When GaLaSb₂ (Cmcm) is calculated with r2SCAN+rVV10, the calculated density is 6.69 g/cm³, the energy relative to competing phases is 17 meV per atom, the atomization energy per atom is 4.06 eV atom⁻¹ and the D(EF) is 0.25 per eV per atom.
We ran r2SCAN on Ca4Sc7HfZr4AsS23 (P1) and found that its calculated density is 3.21 g/cm³, its energy relative to competing phases is 7 meV per atom and its atomization energy per atom is 5.49 eV atom⁻¹.
When Cr₂₁KS₃₆ (P3̄m1) is calculated with r2SCAN, the calculated density is 3.12 g/cm³, the energy relative to competing phases is 73 meV per atom, the atomization energy per atom is 4.03 eV atom⁻¹ and the D(EF) is 0.50 per eV per atom.
When Ba6Pt5Te11 (C2/m) is calculated with r2SCAN, the calculated density is 7.05 g/cm³, the energy relative to competing phases is 61 meV per atom, the atomization energy per atom is 4.25 eV atom⁻¹ and the D(EF) is 0.28 per eV per atom.
When Mo₂IrScO₈ (Immm) is calculated with r2SCAN+U, the calculated density is 6.82 g/cm³.
When Ta3V6Hg2B16 (Immm) is calculated with r2SCAN, the calculated density is 9.21 g/cm³, the energy relative to competing phases is 107 meV per atom, the atomization energy per atom is 6.26 eV atom⁻¹ and the D(EF) is 0.36 per eV per atom.
We ran r2SCAN+rVV10 on Mg3GeS4 (Pm-3m) and found that its calculated density is 3.16 g/cm³, its energy relative to competing phases is 63 meV per atom, its atomization energy per atom is 4.03 eV atom⁻¹ and its D(EF) is 0.00 per eV per atom.
We ran r2SCAN on Sn₃InZr₂H₄ (C2) and found that its calculated density is 7.00 g/cm³, its atomization energy per atom is 3.40 eV atom⁻¹ and its D(EF) is 0.351 per eV per atom.
We ran r2SCAN on CaBPO5 (P3121) and found that its calculated density is 3.16 g/cm³, its energy relative to competing phases is -7 meV per atom and its atomization energy per atom is 6.10 eV atom⁻¹. Measurements on CaBPO5 (P3121) find a density of 3.106 g/cm³ (hexagonal).
We ran r2SCAN+U on V₃Ca₂Sr₃O₁₃ (P2₁/m) and found that its calculated density is 3.79 g/cm³ and its energy relative to competing phases is 29 meV per atom.
When RhNi₂Ti (P4/mmm) is calculated with r2SCAN, the calculated density is 9.03 g/cm³, the energy relative to competing phases is -13 meV per atom, the atomization energy per atom is 5.41 eV atom⁻¹ and the D(EF) is 0.46 per eV per atom.
We ran r2SCAN+rVV10 on BiLu₃S₆ (P2₁/m) and found that its calculated density is 6.15 g/cm³, its energy relative to competing phases is 101 meV per atom and its atomization energy per atom is 5.24 eV atom⁻¹.
When Ir₅Os₂W₅ (P2/m) is calculated with r2SCAN, the calculated density is 21.24 g/cm³, the energy relative to competing phases is 29 meV per atom, the atomization energy per atom is 7.89 eV atom⁻¹ and the D(EF) is 0.55 per eV per atom.
We ran r2SCAN+U on Co₅Ni₁₀O₁₆ (R3̄m) and found that its calculated density is 6.51 g/cm³ and its energy relative to competing phases is 46 meV per atom.
When ordered In₀.₂Ga₀.₈N (I4̄) is calculated with r2SCAN, the calculated density is 6.35 g/cm³, the energy relative to competing phases is 29 meV per atom and the atomization energy per atom is 4.28 eV atom⁻¹.
We ran r2SCAN on Cs2MgAgAs (Cmcm) and found that its calculated density is 4.42 g/cm³, its atomization energy per atom is 2.22 eV atom⁻¹ and its D(EF) is 0.07 per eV per atom.
We ran r2SCAN on Hf5Ga2C3 (R-3m) and found that its calculated density is 11.45 g/cm³, its energy relative to competing phases is 9 meV per atom, its atomization energy per atom is 6.94 eV atom⁻¹ and its D(EF) is 0.23 per eV per atom.
When Sn₂Pd (F4̄3m) is calculated with r2SCAN, the calculated density is 8.44 g/cm³, the energy relative to competing phases is 57 meV per atom, the atomization energy per atom is 3.82 eV atom⁻¹ and the D(EF) is 0.29 per eV per atom.
When In (P-3m1) (no spin) is calculated with r2SCAN+rVV10, the calculated density is 7.28 g/cm³, the atomization energy per atom is 2.62 eV atom⁻¹ and the D(EF) is 0.443 per eV per atom. In experiments on In (A6, I4/mmm), the density is 7.31 g/cm³ (298 K). In experiments on In (tetragonal, I4/mmm), the cohesive energy is 2.52 eV per atom.
We ran r2SCAN on IrRhP (F4̄3m) and found that its calculated density is 12.84 g/cm³, its energy relative to competing phases is -5 meV per atom, its atomization energy per atom is 5.98 eV atom⁻¹ and its D(EF) is 0.27 per eV per atom.
When AlSiTe₃ (P3̄1m) is calculated with r2SCAN+rVV10, the calculated density is 4.97 g/cm³, the energy relative to competing phases is -14 meV per atom and the atomization energy per atom is 3.52 eV atom⁻¹.
We ran r2SCAN on Ca₃SbN (P6₃/mmc) and found that its calculated density is 3.53 g/cm³ and its atomization energy per atom is 3.95 eV atom⁻¹.
We ran r2SCAN on GaPtBa₂O₂ (P4/nmm) and found that its calculated density is 7.88 g/cm³, its energy relative to competing phases is 21 meV per atom, its atomization energy per atom is 5.10 eV atom⁻¹ and its D(EF) is 0.13 per eV per atom.
We ran r2SCAN on Hf3Cd2N2 (P63/mmc) and found that its calculated density is 11.81 g/cm³, its atomization energy per atom is 5.46 eV atom⁻¹ and its D(EF) is 0.54 per eV per atom.
We ran r2SCAN on Sc₇Ge₂B₁₀Bi (P3m1) and found that its calculated density is 4.98 g/cm³, its energy relative to competing phases is 119 meV per atom, its atomization energy per atom is 5.74 eV atom⁻¹ and its D(EF) is 0.39 per eV per atom.
We ran r2SCAN on Ir₄Ca₃Ge₁₃ (Pm3̄n) and found that its calculated density is 8.24 g/cm³, its energy relative to competing phases is 34 meV per atom, its atomization energy per atom is 4.68 eV atom⁻¹ and its D(EF) is 0.35 per eV per atom.
We ran r2SCAN on Ca7Mn16BeAs16 (Cm) and found that its calculated density is 4.61 g/cm³, its energy relative to competing phases is 37 meV per atom and its atomization energy per atom is 3.71 eV atom⁻¹.
When VNi (P4/mmm) is calculated with r2SCAN, the calculated density is 7.86 g/cm³, the energy relative to competing phases is 22 meV per atom, the atomization energy per atom is 4.84 eV atom⁻¹ and the D(EF) is 0.86 per eV per atom.
We ran r2SCAN on ordered MnGe₀.₅Si₀.₅ (P2₁) and found that its calculated density is 6.92 g/cm³, its energy relative to competing phases is 112 meV per atom, its atomization energy per atom is 3.92 eV atom⁻¹ and its D(EF) is 0.35 per eV per atom.
When ThBaS₃ (Pnma) is calculated with r2SCAN, the calculated density is 5.61 g/cm³, the energy relative to competing phases is 20 meV per atom and the atomization energy per atom is 5.76 eV atom⁻¹.
We ran r2SCAN+U on Cu₃Ge₂Nb₂O₁₂ (P1) and found that its calculated density is 5.61 g/cm³ and its energy relative to competing phases is 110 meV per atom.
When W₂Mg₃O₁₀ (C2/c) is calculated with r2SCAN+U, the calculated density is 5.91 g/cm³ and the energy relative to competing phases is 142 meV per atom.